Computed values

Crystal  Symmetry  System  Theory  Remark  Result
tetragonal Ge3Si  P-4m2  +3% uniaxial strain along [001]  PET-OMAD-S (machine-learned potential)  -  E_strained − E_unstrained 4.877 meV atom⁻¹; uniaxial stress σ (positive in tension) 2.488 GPa
Ruddlesden-Popper Ba2SnO4  I4/mmm  +1.6% biaxial strain in the (001) plane  DFT (r2SCAN)  -  E_strained − E_unstrained 5.030 meV atom⁻¹; average in-plane stress (σ_xx + σ_yy)/2 (tensile > 0) 2.957 GPa
monoclinic scandium aluminate  P2_1/m  -3% biaxial strain in the (100) plane  DFT (PBEsol)  -  E_strained − E_unstrained 16.58 meV atom⁻¹; average in-plane stress (σ_xx + σ_yy)/2 (tensile > 0) -7.628 GPa
BaSrHf2O6  R3  +0.75% shear strain between [0001] and [11-20]  DFT (r2SCAN)  -  E_strained − E_unstrained 0.119 meV atom⁻¹; tangential stress 0.328 GPa
herzenbergite (tin monosulfide)  -  +3% biaxial strain in the (100) plane, other dimensions held  DFT (PBEsol)  doubtful: it relaxed to a cell whose proportions differ from the given one's by over 8%  E_strained − E_unstrained 11.55 meV atom⁻¹; average in-plane stress (σ_xx + σ_yy)/2 (tensile > 0) 2.615 GPa
monoclinic KAgO2  C2/c  +1.5% biaxial strain in the (001) plane  r2SCAN+D4  -  E_strained − E_unstrained 1.428 meV atom⁻¹; average in-plane stress (σ_xx + σ_yy)/2 (tensile > 0) 0.764 GPa
GaAl2P3  P3m1  -1.2% biaxial strain in the (0001) plane  DFT (r2SCAN)  -  E_strained − E_unstrained 3.969 meV atom⁻¹; average in-plane stress (σ_xx + σ_yy)/2 (tensile > 0) -2.575 GPa
Y2FeZnC  P4/mmm  +3.6% uniaxial strain along [110], other dimensions held  PET-OMat-S (machine-learned potential)  -  E_strained − E_unstrained 10.23 meV atom⁻¹; uniaxial stress σ (positive in tension) 4.882 GPa
CuBS2  I-42d  +2% biaxial strain in the (110) plane  DFT (r2SCAN)  -  E_strained − E_unstrained 8.863 meV atom⁻¹; average in-plane stress (σ_xx + σ_yy)/2 (tensile > 0) 4.915 GPa
rhombohedral antimony  R-3m  +1% biaxial strain in the (11-20) plane  DFT (r2SCAN)  -  E_strained − E_unstrained 1.280 meV atom⁻¹; average in-plane stress (σ_xx + σ_yy)/2 (tensile > 0) 0.638 GPa
tetragonal BaMgBiF  P4/nmm  +1% biaxial strain in the (001) plane  DFT (r2SCAN)  -  E_strained − E_unstrained 1.109 meV atom⁻¹; average in-plane stress (σ_xx + σ_yy)/2 (tensile > 0) 0.652 GPa
zinc-blende cadmium selenide  F-43m  +2% uniaxial strain along [110], other dimensions held  WC  -  E_strained − E_unstrained 2.645 meV atom⁻¹; uniaxial stress σ (positive in tension) 1.524 GPa
vacancy-ordered double perovskite Rb2SnCl6  Fm-3m  -2% uniaxial strain along [001]  MACE-MPA-0 (machine-learned potential)  -  E_strained − E_unstrained 0.363 meV atom⁻¹; uniaxial stress σ (positive in tension) -0.184 GPa
tetragonal RuAl2  I4/mmm  -0.75% uniaxial strain along [110]  MACE-MPA-0 (machine-learned potential)  -  E_strained − E_unstrained 0.698 meV atom⁻¹; uniaxial stress σ (positive in tension) -2.170 GPa
Ca2Hf3O8  C2/m  +2.25% shear strain between [100] and [010]  DFT (PBEsol)  -  E_strained − E_unstrained 0.735 meV atom⁻¹; tangential stress 0.752 GPa
trigonal InGaSTe  P-3m1  -1.5% biaxial strain in the (0001) plane  PBEsol+D3  -  E_strained − E_unstrained 3.561 meV atom⁻¹; average in-plane stress (σ_xx + σ_yy)/2 (tensile > 0) -1.331 GPa